With r2SCAN+rVV10 shifted to the HSE06 gap, we obtain for LaCeH$_2$Br$_4$ in No. 187 a n$_∞$ of 1.87, an electronic dielectric constant of 3.48, a refractive index at 589 nm of 1.89, a long-wavelength birefringence of 0.066, a 589 nm birefringence of 0.072 and an Abbe number (ν$_d$) of 46.

Calculations on Ti$_5$AgGa$_3$ in No. 193 with r2SCAN yield a plasma frequency of 2.11 eV, a root-mean-square Fermi velocity of 2.12 ×10⁵ m/s, an electrical resistivity times electron MFP of 25.4 ×10⁻¹⁶ Ω m², a lowest Drude plasma frequency of 1.48 eV, a highest plasma frequency ω$_p$ in any direction of 2.99 eV and a product of bulk resistivity and mean free path (ρ$_{0λ}$) along the optimal axis of 13.0 ×10⁻¹⁶ Ω m².